Simulation summary

r²SCAN predicts that a neutral Ba-site vacancy in Ba<sub>6</sub>HfO<sub>8</sub> (barium hafnium oxide) (Fm-3m) (30-atom cell, μ<sub>i</sub> = μ<sub>i</sub>(pure element)) has a formation enthalpy of 7.4 eV. PBEsol gives a neutral Al-site vacancy (site 4 of 4) in SrAl<sub>6</sub>HfO<sub>12</sub> (strontium aluminum hafnium oxide) (C2) (40-atom cell, μ<sub>i</sub> = μ<sub>i</sub>(pure element)) (remark: doubtful: the cell isn't fully relaxed) a formation enthalpy of 10.0 eV. PET-OMat-S (machine-learned potential) gives a neutral Ni-site vacancy in intermetallic TiPd<sub>6</sub>Ni (P4/mmm) (32-atom cell, μ<sub>i</sub> = μ<sub>i</sub>(pure element)) a formation enthalpy of 0.8 eV. r²SCAN predicts that neutral H at an interstitial site in intermetallic Mg<sub>3</sub>Zn<sub>8</sub>Sn (P3m1) (36-atom cell, μ<sub>i</sub> = μ<sub>i</sub>(pure element)) has a formation enthalpy of 0.8 eV.